Relaxed structures from a DFT study of NO on P's site in free-standing monolayer phosphorene

They can include metastable forms and reference structures, such as a clean host or a free molecule. Learned potentials proposed many of the starting structures, and made any amorphous part.

A slab (NOP143), relaxed in r2SCAN+rVV10:
145
Lattice="19.7268 0 0 0 27.5215 0 0 0 18" pbc="T T F"
P 14.792 2.736 7.645
P 18.031 2.754 7.552
P 16.408 4.233 7.64
P 11.5 11.87 7.65
P 14.79 11.872 7.642
P 18.082 11.871 7.642
P 0.001 13.339 7.636
P 3.286 13.336 7.642
P 6.569 13.335 7.643
P 9.855 13.338 7.637
P 13.145 13.341 7.632
P 16.437 13.341 7.631
P 1.645 16.474 7.625
P 4.928 16.472 7.622
P 8.216 16.47 7.618
P 11.511 16.468 7.615
P 14.802 16.47 7.616
P 18.089 16.473 7.622
P 0.003 17.946 7.631
P 3.287 17.945 7.629
P 6.572 17.942 7.619
P 9.865 17.937 7.616
P 13.156 17.939 7.615
P 16.445 17.943 7.622
P 8.225 21.051 7.625
P 11.518 21.051 7.63
P 14.821 21.079 7.645
P 9.872 22.521 7.642
P 14.781 25.573 7.627
P 13.166 27.083 7.643
P 16.417 27.055 7.598
P 11.498 2.712 7.689
P 0.017 4.144 7.692
P 9.847 4.175 7.726
P 13.134 4.189 7.68
P 1.645 7.269 7.703
P 4.916 7.25 7.746
P 8.206 7.264 7.728
P 11.494 7.284 7.697
P 14.783 7.297 7.672
P 18.074 7.296 7.662
P 0.007 8.748 7.677
P 3.289 8.736 7.702
P 6.557 8.723 7.713
P 9.842 8.743 7.694
P 13.134 8.76 7.674
P 16.428 8.768 7.656
P 1.643 11.867 7.652
P 4.927 11.864 7.661
P 8.212 11.865 7.657
P 1.642 21.103 7.674
P 4.913 21.092 7.657
P 18.108 21.1 7.668
P 6.585 22.531 7.655
P 13.158 22.527 7.651
P 0.012 22.584 7.725
P 3.278 22.578 7.702
P 16.46 22.559 7.679
P 8.222 25.64 7.714
P 11.507 25.631 7.673
P 9.87 27.106 7.707
P 1.631 2.632 7.836
P 4.925 2.644 7.846
P 8.217 2.694 7.764
P 3.267 4.087 7.845
P 6.55 4.137 7.788
P 4.938 25.661 7.772
P 18.163 25.712 7.756
P 6.591 27.12 7.783
P 19.686 27.304 7.833
P 1.581 25.814 7.915
P 3.312 27.167 7.9
N 19.506 0.794 9.323
P 18.084 1.794 9.588
P 13.197 0.404 9.732
P 16.425 0.352 9.658
P 14.836 1.88 9.725
P 16.433 9.595 9.744
P 11.5 11.068 9.747
P 14.791 11.067 9.738
P 18.077 11.064 9.738
P -0.001 14.179 9.719
P 3.286 14.181 9.723
P 6.574 14.182 9.722
P 9.861 14.184 9.717
P 13.151 14.18 9.714
P 16.439 14.178 9.714
P 1.642 15.648 9.715
P 14.796 15.648 9.706
P 18.082 15.647 9.71
P 4.929 15.651 9.714
P 8.217 15.652 9.71
P 11.508 15.65 9.706
P 9.867 18.75 9.708
P 0.004 18.76 9.724
P 3.291 18.759 9.722
P 6.575 18.761 9.71
P 13.16 18.756 9.707
P 16.446 18.758 9.715
P 1.648 20.228 9.743
P 4.932 20.23 9.732
P 8.226 20.222 9.712
P 11.512 20.219 9.715
P 14.803 20.227 9.724
P 18.087 20.228 9.739
P 9.883 23.314 9.744
P 13.16 23.327 9.748
P 14.789 24.812 9.738
P 9.919 0.394 9.801
P 11.554 1.867 9.768
P 9.868 4.999 9.815
P 13.151 5.004 9.774
P 16.432 5.006 9.751
P 19.686 5.008 9.782
P 1.61 6.466 9.8
P 8.217 6.465 9.826
P 11.508 6.474 9.791
P 14.79 6.477 9.764
P 18.063 6.488 9.752
P 3.279 9.594 9.777
P 6.567 9.594 9.784
P 9.857 9.597 9.771
P 13.145 9.599 9.757
P 19.719 9.593 9.76
P 1.635 11.064 9.75
P 4.924 11.063 9.761
P 8.211 11.064 9.756
P 3.286 23.349 9.813
P 6.602 23.293 9.76
P 16.447 23.364 9.775
P 19.717 23.359 9.837
P 4.972 24.766 9.838
P 8.237 24.775 9.787
P 11.516 24.793 9.758
P 18.084 24.848 9.832
P 6.665 0.389 9.893
P 4.998 1.827 9.94
P 1.002 1.868 9.917
P 8.288 1.872 9.851
P 3.258 4.994 9.893
P 6.57 4.995 9.862
P 4.916 6.46 9.852
P 1.638 24.829 9.927
P 3.581 0.141 10.063
O 2.153 0.851 10.448

A slab (NOP143), relaxed in r2SCAN+rVV10:
145
Lattice="19.7268 0 0 0 27.5215 0 0 0 18" pbc="T T F"
P 1.635 2.771 7.425
P 18.095 2.74 7.454
P 3.287 27.072 7.533
P 16.442 27.071 7.509
P 4.907 2.682 7.622
P 11.516 2.67 7.649
P 14.822 2.689 7.604
P 13.158 4.142 7.635
P 3.302 4.188 7.634
P 16.439 4.181 7.59
P 19.718 4.226 7.574
P 1.644 7.284 7.648
P 14.795 7.287 7.636
P 18.076 7.313 7.605
P 0.009 8.765 7.648
P 16.425 8.775 7.636
P 1.641 21.059 7.632
P 4.926 21.068 7.639
P 8.222 21.058 7.642
P 11.508 21.058 7.642
P 14.802 21.067 7.639
P 18.086 21.056 7.633
P -0.001 22.529 7.633
P 3.278 22.535 7.626
P 6.578 22.529 7.632
P 9.865 22.531 7.633
P 13.151 22.529 7.632
P 16.451 22.534 7.625
P 4.947 25.606 7.572
P 14.79 25.604 7.573
P 1.571 25.692 7.61
P 8.223 25.657 7.628
P 11.513 25.657 7.627
P 18.15 25.682 7.616
P 6.564 27.114 7.613
P 9.868 27.127 7.643
P 13.175 27.11 7.607
P 19.719 27.23 7.56
P 8.216 2.668 7.657
P 6.57 4.136 7.652
P 9.865 4.136 7.657
P 4.928 7.278 7.657
P 8.215 7.268 7.666
P 11.504 7.269 7.659
P 6.575 8.742 7.672
P 9.859 8.737 7.669
P 13.143 8.745 7.659
P 3.288 8.752 7.665
P 1.645 11.874 7.669
P 4.932 11.871 7.676
P 8.218 11.871 7.677
P 11.504 11.873 7.673
P 14.79 11.876 7.667
P 18.082 11.876 7.663
P 0.001 13.344 7.67
P 3.289 13.342 7.675
P 6.575 13.34 7.678
P 9.86 13.342 7.677
P 13.146 13.345 7.673
P 16.436 13.345 7.669
P 1.645 16.463 7.663
P 4.933 16.464 7.666
P 8.219 16.467 7.668
P 11.507 16.468 7.668
P 14.793 16.465 7.664
P 18.082 16.463 7.662
P 0 17.931 7.657
P 3.288 17.933 7.658
P 6.574 17.936 7.66
P 9.862 17.937 7.663
P 13.152 17.937 7.659
P 16.438 17.933 7.657
N 0.005 0.729 9.053
P 1.443 1.667 9.359
P 18.314 1.745 9.464
P 3.211 0.309 9.619
P 16.562 0.349 9.574
P 6.52 0.391 9.715
P 9.874 0.391 9.743
P 13.229 0.395 9.707
P 4.835 1.852 9.705
P 8.196 1.852 9.746
P 11.55 1.854 9.737
P 14.916 1.859 9.686
P 3.268 4.955 9.746
P 6.561 4.961 9.741
P 9.865 4.96 9.744
P 13.167 4.964 9.724
P 16.465 4.976 9.694
P 19.699 4.974 9.709
P 1.626 6.436 9.733
P 4.914 6.431 9.737
P 8.213 6.425 9.748
P 11.514 6.428 9.742
P 14.81 6.434 9.717
P 18.085 6.469 9.68
P 13.151 9.567 9.75
P 16.436 9.571 9.736
P 19.723 9.57 9.746
P 18.08 11.041 9.748
P 0.001 18.774 9.739
P 3.287 18.774 9.741
P 6.572 18.779 9.742
P 9.864 18.775 9.747
P 13.155 18.778 9.741
P 16.44 18.773 9.74
P 1.644 20.244 9.725
P 4.927 20.249 9.732
P 8.22 20.246 9.735
P 11.508 20.245 9.736
P 14.8 20.248 9.731
P 18.083 20.243 9.726
P 0 23.37 9.715
P 3.268 23.389 9.702
P 6.569 23.366 9.715
P 9.866 23.367 9.719
P 13.163 23.366 9.715
P 16.458 23.384 9.704
P 4.926 24.84 9.678
P 8.218 24.834 9.717
P 11.515 24.834 9.716
P 14.807 24.84 9.682
P 1.62 24.86 9.7
P 18.102 24.858 9.709
P 3.285 9.569 9.757
P 6.574 9.566 9.761
P 9.862 9.565 9.758
P 1.641 11.04 9.756
P 4.93 11.038 9.762
P 8.219 11.036 9.763
P 11.506 11.036 9.758
P 14.792 11.04 9.752
P -0.001 14.172 9.759
P 3.287 14.173 9.762
P 6.575 14.174 9.764
P 9.863 14.176 9.763
P 13.149 14.174 9.76
P 16.438 14.172 9.757
P 1.643 15.643 9.755
P 4.931 15.644 9.757
P 8.218 15.645 9.759
P 11.507 15.646 9.758
P 14.794 15.643 9.754
P 18.082 15.642 9.753
O 1.317 2.5 10.575

A slab (NOP143), relaxed in HSE06:
145
Lattice="19.7035 0 0 0 27.4992 0 0 0 18" pbc="T T F"
P 18.075 2.734 7.437
P 1.632 2.767 7.429
P 19.694 4.222 7.547
P 18.056 7.295 7.542
P 16.407 8.757 7.55
P 1.643 11.861 7.55
P 11.491 11.861 7.548
P 14.774 11.864 7.544
P 18.061 11.864 7.544
P 0.001 13.332 7.542
P 3.285 13.33 7.546
P 6.568 13.329 7.546
P 9.849 13.33 7.544
P 13.131 13.332 7.541
P 16.418 13.332 7.539
P 1.643 16.459 7.539
P 4.927 16.461 7.54
P 8.209 16.464 7.54
P 11.493 16.465 7.539
P 14.777 16.462 7.536
P 18.062 16.46 7.537
P 0.001 17.928 7.542
P 3.284 17.93 7.544
P 6.567 17.933 7.544
P 9.851 17.934 7.545
P 13.136 17.933 7.541
P 16.42 17.93 7.541
P 4.941 25.595 7.549
P 14.773 25.591 7.547
P 3.283 27.056 7.516
P 16.424 27.055 7.492
P 19.695 27.221 7.546
P 4.901 2.674 7.608
P 8.206 2.66 7.641
P 11.504 2.661 7.631
P 14.807 2.681 7.589
P 6.562 4.126 7.625
P 9.854 4.125 7.627
P 13.144 4.132 7.606
P 3.301 4.181 7.61
P 16.421 4.173 7.565
P 1.643 7.268 7.583
P 4.923 7.263 7.59
P 8.206 7.251 7.595
P 11.492 7.253 7.588
P 14.779 7.27 7.568
P 0.009 8.748 7.562
P 3.285 8.736 7.577
P 6.569 8.726 7.581
P 9.848 8.72 7.578
P 13.128 8.728 7.568
P 4.926 11.859 7.554
P 8.209 11.859 7.552
P 1.639 21.058 7.556
P 4.921 21.066 7.561
P 8.212 21.058 7.562
P 11.494 21.058 7.562
P 14.784 21.065 7.559
P 18.066 21.055 7.555
P 0 22.529 7.575
P 3.275 22.532 7.566
P 6.57 22.527 7.573
P 9.853 22.529 7.573
P 13.136 22.527 7.571
P 16.431 22.531 7.565
P 8.214 25.646 7.602
P 11.5 25.646 7.601
P 1.568 25.68 7.588
P 18.131 25.67 7.595
P 6.556 27.1 7.598
P 9.857 27.114 7.627
P 13.161 27.097 7.592
N 0.005 0.737 9.021
P 1.436 1.661 9.351
P 18.295 1.744 9.437
P 3.206 0.309 9.594
P 16.545 0.348 9.55
P 16.443 4.991 9.647
P 14.79 6.448 9.648
P 18.062 6.483 9.618
P 3.282 9.578 9.647
P 6.567 9.575 9.648
P 9.851 9.573 9.643
P 13.135 9.575 9.636
P 16.417 9.579 9.626
P 19.701 9.578 9.637
P 1.64 11.047 9.631
P 4.926 11.045 9.635
P 8.21 11.042 9.633
P 11.492 11.042 9.628
P 14.774 11.047 9.624
P 18.059 11.047 9.623
P -0.001 14.163 9.616
P 3.284 14.164 9.619
P 6.568 14.164 9.618
P 9.852 14.166 9.616
P 13.134 14.165 9.614
P 16.418 14.163 9.613
P 1.642 15.632 9.614
P 4.926 15.633 9.615
P 8.209 15.634 9.615
P 11.493 15.635 9.613
P 14.777 15.633 9.611
P 18.061 15.632 9.612
P 0.001 18.749 9.621
P 3.284 18.749 9.622
P 9.852 18.75 9.625
P 16.42 18.748 9.62
P 6.565 18.754 9.622
P 13.139 18.753 9.62
P 1.642 20.218 9.626
P 4.922 20.222 9.63
P 8.211 20.22 9.632
P 11.495 20.219 9.631
P 14.783 20.221 9.628
P 18.062 20.217 9.625
P 3.265 23.359 9.641
P 16.438 23.352 9.643
P 4.92 24.811 9.636
P 14.789 24.81 9.637
P 6.513 0.39 9.69
P 9.863 0.392 9.718
P 13.216 0.395 9.681
P 4.83 1.851 9.681
P 8.186 1.853 9.721
P 11.538 1.855 9.712
P 14.9 1.858 9.661
P 3.269 4.976 9.698
P 6.554 4.976 9.691
P 9.854 4.973 9.691
P 13.151 4.977 9.673
P 19.676 4.989 9.661
P 4.913 6.449 9.67
P 8.206 6.438 9.677
P 11.501 6.441 9.67
P 1.626 6.45 9.666
P 0 23.341 9.656
P 6.562 23.338 9.654
P 9.855 23.338 9.656
P 13.147 23.337 9.653
P 1.621 24.829 9.659
P 8.209 24.805 9.67
P 11.502 24.805 9.67
P 18.079 24.826 9.668
O 1.303 2.475 10.571

A slab (NOP143, charge -1, net moment 1 μB), relaxed in r2SCAN+rVV10:
145
Lattice="19.7268 0 0 0 27.5215 0 0 0 18" pbc="T T F"
P 1.622 2.763 7.46
P 1.645 25.547 7.513
P 4.987 25.557 7.548
P 3.319 26.994 7.499
P 4.892 2.726 7.575
P 8.2 2.718 7.61
P 3.264 4.209 7.649
P 6.551 4.182 7.628
P 9.845 4.187 7.645
P 4.949 21.028 7.639
P 8.251 21.026 7.641
P 1.647 21.057 7.646
P 3.31 22.506 7.628
P 6.602 22.489 7.62
P 9.888 22.506 7.636
P 8.253 25.621 7.602
P 11.545 25.64 7.639
P 6.593 27.07 7.564
P 9.887 27.097 7.615
P 0.112 27.176 7.598
P 11.489 2.719 7.656
P 14.773 2.712 7.701
P 13.135 4.183 7.68
P 16.412 4.184 7.677
P 19.677 4.168 7.714
P 1.625 7.263 7.701
P 4.909 7.283 7.677
P 8.196 7.297 7.668
P 11.487 7.303 7.667
P 14.776 7.302 7.675
P 18.066 7.286 7.677
P 3.26 8.742 7.694
P 19.719 8.743 7.698
P 6.547 8.758 7.683
P 9.84 8.767 7.674
P 13.132 8.774 7.672
P 16.428 8.763 7.683
P 1.637 11.868 7.681
P 4.922 11.871 7.677
P 8.211 11.877 7.674
P 11.501 11.877 7.674
P 14.792 11.874 7.677
P 18.08 11.869 7.68
P 3.279 13.34 7.678
P 6.565 13.343 7.673
P 9.856 13.346 7.671
P 13.149 13.344 7.674
P 16.439 13.341 7.678
P 19.723 13.339 7.68
P 1.646 16.463 7.665
P 4.935 16.461 7.661
P 8.229 16.459 7.661
P 11.521 16.461 7.666
P 14.806 16.463 7.67
P 18.089 16.465 7.671
P 0.005 17.935 7.663
P 3.292 17.931 7.656
P 6.583 17.927 7.656
P 9.876 17.928 7.659
P 13.164 17.933 7.664
P 16.447 17.935 7.668
P 11.543 21.052 7.656
P 14.829 21.077 7.675
P 18.09 21.066 7.665
P 0.006 22.534 7.651
P 13.178 22.534 7.661
P 16.465 22.555 7.676
P 14.856 25.697 7.69
P 18.153 25.732 7.712
P 13.174 27.126 7.666
P 16.496 27.179 7.728
P 18.041 2.691 7.818
N 0.305 0.471 9.033
P 1.469 1.543 9.343
P 3.292 0.299 9.579
P 6.54 0.393 9.646
P 4.866 1.828 9.631
P 1.676 24.838 9.636
P 9.834 0.404 9.7
P 8.181 1.858 9.68
P 11.466 1.878 9.735
P 6.551 4.973 9.73
P 9.839 4.995 9.738
P 8.187 6.452 9.747
P 0.013 18.77 9.748
P 3.296 18.766 9.741
P 6.59 18.755 9.742
P 9.882 18.757 9.745
P 1.657 20.24 9.738
P 4.948 20.228 9.734
P 8.237 20.223 9.736
P 11.524 20.23 9.746
P 6.6 23.333 9.699
P 9.884 23.346 9.718
P 0.033 23.372 9.73
P 3.31 23.353 9.702
P 13.181 23.367 9.745
P 4.965 24.807 9.661
P 8.237 24.808 9.696
P 11.524 24.821 9.727
P 13.116 0.423 9.75
P 16.442 0.477 9.82
P 14.757 1.89 9.794
P 3.263 4.942 9.777
P 13.127 5.014 9.764
P 16.408 5.01 9.762
P 19.706 4.962 9.819
P 1.628 6.432 9.796
P 4.9 6.432 9.755
P 11.476 6.473 9.752
P 14.771 6.487 9.763
P 18.074 6.456 9.76
P 3.276 9.576 9.782
P 6.562 9.582 9.771
P 9.848 9.587 9.764
P 13.136 9.588 9.763
P 16.428 9.581 9.773
P 19.716 9.576 9.786
P 1.633 11.047 9.774
P 4.917 11.049 9.768
P 18.075 11.048 9.772
P 8.204 11.055 9.764
P 11.493 11.058 9.763
P 14.785 11.053 9.767
P 0.001 14.173 9.767
P 3.287 14.175 9.763
P 6.574 14.175 9.759
P 9.864 14.174 9.758
P 13.153 14.171 9.761
P 16.442 14.171 9.765
P 1.644 15.645 9.758
P 4.931 15.645 9.754
P 8.22 15.644 9.753
P 11.51 15.642 9.756
P 14.798 15.641 9.76
P 18.085 15.643 9.762
P 13.17 18.764 9.75
P 16.453 18.766 9.756
P 14.812 20.238 9.759
P 18.095 20.239 9.753
P 16.48 23.39 9.765
P 14.822 24.845 9.766
P 18.133 24.865 9.773
P 17.971 2.044 9.929
O 1.331 2.411 10.54

A slab (NOP143, charge -1, net moment 1 μB), relaxed in r2SCAN+rVV10:
145
Lattice="19.7268 0 0 0 27.5215 0 0 0 18" pbc="T T F"
P 0 26.884 7.323
P 18.109 2.746 7.646
P 1.621 2.776 7.584
P 4.938 7.296 7.629
P 8.216 7.28 7.645
P 11.508 7.274 7.648
P 14.796 7.289 7.635
P 18.08 7.299 7.621
P 9.864 8.744 7.639
P 0.013 8.75 7.644
P 3.281 8.752 7.645
P 6.584 8.766 7.63
P 13.146 8.752 7.634
P 16.434 8.768 7.627
P 1.644 11.883 7.634
P 4.932 11.886 7.634
P 8.222 11.891 7.634
P 11.506 11.891 7.633
P 14.793 11.889 7.632
P 18.084 11.884 7.63
P 0.002 13.354 7.648
P 3.286 13.355 7.65
P 6.575 13.358 7.649
P 9.864 13.363 7.648
P 13.15 13.361 7.647
P 16.44 13.356 7.646
P 1.643 25.518 7.625
P 18.078 25.516 7.611
P 16.495 27.061 7.629
P 4.879 2.68 7.726
P 11.514 2.662 7.739
P 14.832 2.684 7.692
P 6.553 4.121 7.725
P 9.857 4.121 7.716
P 13.161 4.128 7.7
P 3.291 4.201 7.733
P 16.442 4.182 7.665
P 19.719 4.25 7.672
P 1.649 7.269 7.668
P 1.645 16.478 7.679
P 4.932 16.479 7.685
P 8.219 16.482 7.688
P 11.505 16.483 7.688
P 14.793 16.48 7.683
P 18.082 16.478 7.679
P 0 17.946 7.694
P 3.288 17.947 7.7
P 16.437 17.948 7.697
P 6.575 17.951 7.706
P 9.862 17.952 7.707
P 13.15 17.951 7.704
P 18.075 21.047 7.706
P 1.65 21.05 7.709
P 4.932 21.06 7.737
P 8.218 21.066 7.741
P 11.505 21.064 7.739
P 14.792 21.057 7.732
P -0.002 22.509 7.711
P 3.287 22.526 7.728
P 6.573 22.532 7.74
P 9.862 22.534 7.743
P 13.151 22.53 7.734
P 16.437 22.522 7.717
P 4.917 25.638 7.714
P 14.805 25.633 7.695
P 8.211 25.659 7.747
P 11.511 25.659 7.744
P 3.223 27.065 7.671
P 6.553 27.118 7.741
P 13.172 27.113 7.727
P 8.202 2.66 7.754
P 9.861 27.124 7.76
N 0.007 1.113 9.624
P 1.431 1.861 9.62
P 16.625 0.397 9.696
P 4.926 6.505 9.723
P 8.214 6.47 9.741
P 11.512 6.464 9.743
P 14.802 6.48 9.731
P 18.078 6.505 9.721
P -0.001 9.583 9.734
P 3.291 9.585 9.732
P 6.579 9.588 9.718
P 9.864 9.586 9.721
P 13.15 9.587 9.719
P 16.437 9.586 9.719
P 1.644 11.052 9.723
P 4.933 11.054 9.72
P 8.222 11.056 9.718
P 11.507 11.054 9.717
P 14.794 11.055 9.717
P 18.083 11.053 9.718
P -0.001 14.16 9.747
P 3.286 14.16 9.748
P 6.575 14.16 9.747
P 9.864 14.163 9.746
P 13.151 14.162 9.746
P 16.44 14.16 9.745
P 3.116 0.351 9.753
P 6.504 0.403 9.829
P 13.23 0.407 9.813
P 4.794 1.832 9.805
P 14.934 1.841 9.769
P 8.183 1.866 9.848
P 11.548 1.868 9.835
P 18.297 1.943 9.751
P 3.3 5.015 9.832
P 6.554 5.02 9.781
P 9.86 5.004 9.775
P 13.165 5.003 9.765
P 16.45 5.02 9.753
P 19.708 5.021 9.797
P 1.642 6.481 9.782
P 1.643 15.63 9.76
P 4.93 15.629 9.763
P 8.218 15.63 9.765
P 11.507 15.632 9.765
P 14.796 15.63 9.761
P 18.083 15.63 9.759
P -0.001 18.754 9.792
P 3.284 18.751 9.798
P 6.574 18.75 9.805
P 9.862 18.753 9.806
P 13.151 18.751 9.803
P 16.44 18.751 9.795
P 1.642 20.223 9.801
P 4.93 20.22 9.819
P 8.217 20.222 9.822
P 11.507 20.222 9.821
P 14.795 20.222 9.816
P 18.082 20.223 9.799
P 19.72 23.333 9.801
P 3.269 23.36 9.814
P 6.561 23.365 9.825
P 9.863 23.364 9.829
P 13.166 23.366 9.817
P 16.453 23.36 9.803
P 1.61 24.821 9.766
P 4.911 24.833 9.807
P 8.212 24.829 9.832
P 11.515 24.83 9.828
P 14.814 24.835 9.792
P 18.107 24.826 9.757
P 9.866 0.408 9.852
O 1.764 2.864 10.677

A slab (NOP143, charge -1, net moment 1 μB), relaxed in r2SCAN+rVV10:
145
Lattice="19.7268 0 0 0 27.5215 0 0 0 18" pbc="T T F"
P 18.094 2.745 7.445
P 1.634 2.775 7.423
P 4.949 25.611 7.549
P 3.288 27.076 7.514
P 16.439 27.075 7.491
P 19.719 27.235 7.543
P 4.911 2.69 7.607
P 8.218 2.676 7.639
P 11.515 2.678 7.632
P 14.819 2.696 7.59
P 6.573 4.143 7.642
P 9.866 4.144 7.645
P 13.157 4.149 7.625
P 3.304 4.192 7.624
P 16.438 4.185 7.581
P 19.718 4.231 7.566
P 1.645 7.293 7.65
P 14.792 7.296 7.636
P 18.075 7.32 7.608
P 16.424 8.781 7.639
P 1.642 21.06 7.618
P 4.928 21.071 7.624
P 8.224 21.059 7.627
P 11.506 21.06 7.627
P 14.8 21.069 7.624
P 18.085 21.059 7.619
P -0.001 22.53 7.617
P 3.279 22.537 7.608
P 6.581 22.529 7.614
P 9.865 22.533 7.614
P 13.149 22.53 7.614
P 16.449 22.535 7.607
P 14.787 25.608 7.552
P 1.572 25.696 7.59
P 8.225 25.66 7.604
P 11.512 25.66 7.604
P 18.149 25.688 7.595
P 6.568 27.115 7.59
P 9.869 27.131 7.62
P 13.172 27.112 7.584
P 4.931 7.287 7.657
P 8.217 7.276 7.663
P 11.504 7.277 7.658
P 6.578 8.75 7.673
P 9.86 8.744 7.671
P 0.008 8.773 7.651
P 3.29 8.759 7.667
P 13.14 8.753 7.661
P 1.645 11.88 7.678
P 4.934 11.877 7.683
P 8.221 11.877 7.683
P 11.503 11.878 7.679
P 14.788 11.883 7.674
P 18.081 11.883 7.672
P 0.001 13.349 7.676
P 3.291 13.347 7.681
P 6.578 13.345 7.683
P 9.861 13.347 7.682
P 13.144 13.35 7.678
P 16.434 13.349 7.675
P 1.645 16.465 7.664
P 4.934 16.467 7.666
P 8.221 16.47 7.668
P 11.505 16.47 7.667
P 14.791 16.468 7.663
P 18.081 16.466 7.663
P 0 17.932 7.652
P 3.289 17.934 7.654
P 6.576 17.938 7.655
P 9.863 17.94 7.658
P 13.149 17.938 7.654
P 16.437 17.934 7.652
N 0.003 0.729 9.041
P 1.442 1.663 9.354
P 18.311 1.744 9.455
P 3.216 0.308 9.604
P 16.558 0.349 9.561
P 6.524 0.392 9.702
P 9.874 0.393 9.73
P 13.226 0.396 9.693
P 4.839 1.851 9.693
P 8.197 1.853 9.734
P 11.549 1.855 9.727
P 14.912 1.858 9.676
P 3.272 4.959 9.74
P 6.563 4.963 9.741
P 9.865 4.962 9.744
P 13.165 4.966 9.725
P 16.462 4.978 9.693
P 19.698 4.978 9.705
P 1.628 6.436 9.734
P 4.918 6.434 9.74
P 11.513 6.43 9.746
P 14.808 6.436 9.721
P 18.082 6.47 9.685
P 16.434 9.576 9.746
P 0 18.783 9.737
P 3.289 18.783 9.739
P 6.574 18.788 9.742
P 9.863 18.783 9.748
P 13.154 18.787 9.742
P 16.438 18.781 9.739
P 18.082 20.249 9.72
P 1.645 20.251 9.719
P 4.929 20.256 9.726
P 8.22 20.254 9.732
P 11.508 20.253 9.733
P 14.799 20.256 9.727
P -0.001 23.376 9.701
P 3.271 23.394 9.688
P 6.571 23.372 9.703
P 9.866 23.371 9.708
P 13.161 23.372 9.704
P 16.455 23.388 9.692
P 4.928 24.845 9.661
P 8.219 24.838 9.703
P 11.514 24.838 9.703
P 14.804 24.844 9.669
P 1.622 24.863 9.685
P 18.1 24.861 9.693
P 8.215 6.427 9.752
P 3.287 9.575 9.765
P 6.575 9.571 9.771
P 9.863 9.57 9.771
P 13.149 9.571 9.762
P 19.723 9.576 9.754
P 1.642 11.044 9.768
P 4.933 11.042 9.775
P 8.22 11.04 9.777
P 11.505 11.04 9.773
P 14.79 11.044 9.765
P 18.078 11.045 9.761
P -0.001 14.181 9.769
P 3.289 14.182 9.772
P 6.577 14.182 9.775
P 9.863 14.184 9.776
P 13.148 14.182 9.773
P 16.436 14.18 9.768
P 1.644 15.649 9.762
P 18.08 15.649 9.761
P 4.933 15.651 9.766
P 8.219 15.653 9.769
P 11.506 15.653 9.769
P 14.793 15.651 9.764
O 1.315 2.487 10.577

A slab (NOP143, charge -1, net moment 1 μB), relaxed in HSE06:
145
Lattice="19.7035 0 0 0 27.4992 0 0 0 18" pbc="T T F"
P 19.701 26.824 7.295
P 1.624 2.804 7.619
P 1.654 25.474 7.609
P 18.043 25.468 7.592
P 16.48 27.031 7.618
P 4.874 2.695 7.746
P 14.816 2.697 7.706
P 18.088 2.767 7.667
P 9.846 4.128 7.749
P 13.145 4.137 7.732
P 16.421 4.2 7.696
P 19.695 4.272 7.706
P 1.649 7.271 7.731
P 4.935 7.3 7.69
P 8.207 7.284 7.704
P 11.495 7.278 7.706
P 14.777 7.293 7.694
P 18.058 7.302 7.683
P 9.853 8.746 7.706
P 0.014 8.751 7.712
P 3.279 8.754 7.712
P 6.578 8.768 7.698
P 13.13 8.755 7.701
P 16.414 8.771 7.694
P 1.643 11.869 7.706
P 4.927 11.873 7.706
P 8.213 11.878 7.705
P 11.493 11.879 7.704
P 14.776 11.877 7.703
P 18.063 11.871 7.703
P 0.002 13.339 7.715
P 3.283 13.34 7.716
P 6.568 13.344 7.715
P 9.852 13.349 7.714
P 13.135 13.347 7.713
P 16.421 13.342 7.713
P 1.643 16.452 7.725
P 4.928 16.454 7.729
P 8.21 16.457 7.732
P 11.492 16.457 7.732
P 14.774 16.454 7.728
P 18.06 16.453 7.724
P 0 17.919 7.727
P 3.285 17.921 7.732
P 6.568 17.924 7.738
P 9.85 17.926 7.739
P 13.134 17.924 7.736
P 16.417 17.921 7.729
P 1.65 21.018 7.714
P 4.929 21.029 7.742
P 8.209 21.038 7.747
P 11.49 21.036 7.745
P 14.771 21.025 7.737
P 18.052 21.016 7.711
P -0.002 22.477 7.707
P 3.286 22.494 7.723
P 6.566 22.503 7.736
P 9.85 22.506 7.74
P 13.134 22.501 7.73
P 16.414 22.49 7.713
P 4.91 25.618 7.706
P 8.202 25.637 7.736
P 11.497 25.638 7.733
P 14.788 25.61 7.685
P 3.214 27.038 7.664
P 6.544 27.096 7.733
P 13.158 27.091 7.719
P 8.192 2.669 7.774
P 11.502 2.67 7.758
P 6.547 4.131 7.762
P 3.294 4.222 7.772
P 9.85 27.103 7.753
N 0.009 1.137 9.612
P 1.43 1.867 9.632
P 3.106 0.348 9.737
P 16.614 0.391 9.677
P 1.61 24.789 9.738
P 18.083 24.794 9.726
P 6.496 0.391 9.814
P 9.856 0.397 9.838
P 13.218 0.397 9.797
P 4.789 1.818 9.802
P 14.92 1.828 9.76
P 8.174 1.852 9.847
P 11.536 1.854 9.832
P 18.274 1.946 9.752
P 6.548 5.013 9.814
P 9.85 4.994 9.804
P 13.149 4.994 9.793
P 16.428 5.013 9.781
P 19.683 5.017 9.824
P 1.641 6.474 9.826
P 4.925 6.502 9.768
P 8.207 6.461 9.783
P 11.499 6.454 9.783
P 14.781 6.473 9.772
P 18.054 6.499 9.764
P -0.001 9.575 9.79
P 3.288 9.577 9.79
P 6.573 9.581 9.777
P 9.853 9.579 9.779
P 13.134 9.58 9.776
P 16.417 9.579 9.776
P 1.643 11.043 9.783
P 4.929 11.047 9.781
P 8.214 11.05 9.778
P 11.493 11.048 9.777
P 14.776 11.048 9.776
P 18.062 11.044 9.778
P 0 14.155 9.796
P 3.283 14.155 9.797
P 6.568 14.155 9.797
P 9.852 14.157 9.796
P 13.135 14.157 9.795
P 16.42 14.155 9.794
P 1.641 15.624 9.799
P 4.925 15.623 9.803
P 8.209 15.624 9.804
P 11.494 15.626 9.804
P 14.778 15.624 9.801
P 18.062 15.624 9.798
P -0.001 18.744 9.803
P 3.282 18.741 9.81
P 6.568 18.74 9.818
P 9.851 18.743 9.818
P 13.134 18.74 9.816
P 16.419 18.741 9.807
P 1.641 20.212 9.798
P 4.926 20.209 9.819
P 8.208 20.212 9.823
P 11.493 20.211 9.821
P 14.776 20.21 9.815
P 18.06 20.212 9.796
P 3.268 23.332 9.794
P 6.554 23.344 9.804
P 9.852 23.345 9.809
P 13.149 23.345 9.797
P 16.429 23.333 9.782
P 19.696 23.302 9.779
P 4.905 24.809 9.786
P 8.202 24.808 9.808
P 11.502 24.808 9.805
P 14.796 24.811 9.77
P 3.301 5.011 9.867
O 1.781 2.837 10.705
